DFT results

crystal; symmetry; system; experiment; method; remark; result
w-BN; -; -; BN (h-BN, P63/mmc): band gap = 6.1 eV; DFT-HSE06; -; theoretical Eg 6.7 eV
AuZnAl; F-43m; -; -; SevenNet-l3i5 (machine-learned potential); -; bulk modulus K 85 GPa
Co4GeSi3; R3, No. 146; biaxial ε∥ = +1%, (0001) plane; -; GFN1-xTB (tight binding); -; "energy relative to the unstrained structure 1.880 meV per atom; average in-plane stress (tensile positive) 2.509 GPa"
W2S3Se; -; 2D slab; -; DFT-r2SCAN; -; theoretical lowest direct bandgap 2.028 eV
hafnium tantalum niobium nitride HfTa2Nb2N5; I4mm, No. 107; biaxial ε∥ = +0.8%, (001) plane; -; DFT-PBEsol; -; "lattice constant a 3.122 Å; c 22.23 Å; density 12.21 g/cm3; ⟨dNN⟩ 2.185 Å; distance from niobium to the closest atom in its first coordination shell 2.193 Å; longest Nb–neighbour distance in the first coordination sphere 2.355 Å"
magnesium zinc oxide MgZn2O3; Cm, No. 8; biaxial ε∥ = +3.6%, (100) plane; -; DFT (LDA); -; hole effective mass (harmonic mean over directions) 0.651 mₑ
KNa3Ga6; I4mm; at 3 GPa; -; DFT-r2SCAN; -; relative volume change -7.903 %
cubic perovskite PbGeO3; -; -; -; PET-OMAD-S (machine-learned potential); without LO-TO splitting; highest optical phonon frequency at Γ 542 cm⁻¹
bismuth sulfide Bi2S3; -; 2D slab; -; DFT (LDA); -; hole effective mass (harmonic mean over directions) 0.834 mₑ
kotulskite (PdTe); -; -; -; PET-MAD-S 1.6 (machine-learned potential); -; wavenumber of the lowest-lying optical phonon at the Brillouin zone centre (negative if imaginary) 61.99 cm⁻¹
calcium zinc oxide Ca4ZnO5; I4/mmm, No. 139; uniaxial strain ∥ [001]: -0.8%; -; DFT-PBE; -; "lattice constant a 3.391 Å; c 23.30 Å; density 3.789 g/cm3; ⟨dNN⟩ 2.267 Å; distance from zinc to the closest atom in its first coordination shell 2.166 Å; longest Zn–neighbour distance in the first coordination sphere 2.398 Å"
Ag-Cu-Sn compound Ag3Cu3Sn2; Amm2, No. 38; uniaxial strain ∥ [010]: -0.5%; -; DFT-PBE; -; "density of states N(E) averaged over approximately EF ± 0.4 eV 0.267 states/eV per atom; energy relative to the unstrained structure 0.097 meV per atom; longitudinal stress in uniaxial tension (+) or compression (−) -0.314 GPa"
mercury zinc oxide HgZnO2; R3m, No. 160; -; -; DFT (LDA); -; atomic volume 14 Å³ per atom
indium scandium nitride In3ScN4; P3m1, No. 156; in the In3AlN4 lattice; -; DFT-r2SCAN; -; theoretical Eg 1.1 eV
cubic Laves phase SrRh2; -; -; -; DFT-r2SCAN; -; wavenumber of the lowest-lying optical phonon at the Brillouin zone centre (negative if imaginary) 76.96 cm⁻¹
SnGe3; P-4m2; Pmm2 order; -; DFT (LDA); -; theoretical Eg 0.0 eV
lithium vanadium niobium oxide Li2VNbO6; R-3, No. 148; -; -; DFT-r2SCAN; doubtful; hole effective mass (harmonic mean over directions) 0.793 mₑ
Hf-Re compound HfRe2; P63/mmc, No. 194; biaxial ε∥ = -0.75%, (0001) plane; -; DFT-r2SCAN; -; atomic volume 17 Å³ per atom
In-Cu-Sn compound In2CuSn3; P63/mmc, No. 194; -; -; DFT-r2SCAN; -; "density 7.072 g/cm3; ⟨dNN⟩ 2.835 Å; lattice constant a 4.392 Å; c 18.25 Å; average distance from the In site to its 8 nearest neighbors 3.103 Å"
gallium aluminum selenide GaAlSe3; Cm, No. 8; -; -; PW91; -; ΔEf -0.6 eV per atom
cadmium zinc oxide CdZn6O7; Imm2, No. 44; -; -; DFT-PBE; -; ΔEf -1.4 eV per atom
CsLaNb2O7; P4/mmm; +2% uniaxial strain along [100]; -; PET-MAD-S 1.6 (machine-learned potential); -; "energy relative to the unstrained structure 3.739 meV per atom; longitudinal stress in uniaxial tension (+) or compression (−) 3.844 GPa"
Ba2ZrSi2O8; P4bm; -; -; DFT-PBE; -; atomic volume 16 Å³ per atom
hafnium vanadium oxide HfV2O6; C222, No. 21; moments aligned ferromagnetically; -; DFT-PBE; -; theoretical Eg 0.0 eV